According to r2SCAN ΔSCF, an O atom (of a hydroxyl; neighbours Ga at 1.89 Å (which has 4 O), In at 2.25 Å (6 O); H at 0.987 Å; 0.99 Å from the defect) at interstitial H (charge -1; as a hydroxyl; nearest metals Ga at 2.5 Å, Ga at 2.7 Å, In at 2.8 Å, Ga at 3.2 Å and Zn at 3.2 Å) in amorphous-phase InGaZnO₄ (remark: a learned potential made the glass; it may ionize in a larger cell; metals trap two of the electrons, and in HSE06 such forms are almost never as stable as charge +1; includes a lasting rearrangement of the glass; without the cell's charged background, about 0.2 eV higher per unit of positive charge) has an O 1s core-level shift (CLS) from the mean O binding energy in the pristine film of 1.24 eV.